Task: estimate the HSE06 result for oxygen interstitial near the heterointerface of an amorphous HfO2 film on amorphous Al2O3 (z = 5.1 Å into a-Al2O3 (z = 0 at interface 2), nearest bonded atoms 2 O at q = +2 and 3 Al at q = -2) (remark: one site in one model; a metastable level; the defect moves or rebonds away from this site; this method missed its lab check).
Answer: transition level above valence band of amorphous HfO2 (0/-1) 2.07 eV, transition level below conduction band of amorphous HfO2 (0/-1) 3.49 eV, transition level above valence band of amorphous Al2O3 (0/-1) 1.93 eV and transition level below conduction band of amorphous Al2O3 (0/-1) 3.51 eV